Computed values

r²SCAN+rVV10 gives O7WZr2 [P1] a ΔEf of -3.2 eV per atom.

DFT-r2SCAN predicts that NdO6Sc2Y [P42/nmc] has a ΔEf of -3.7 eV per atom.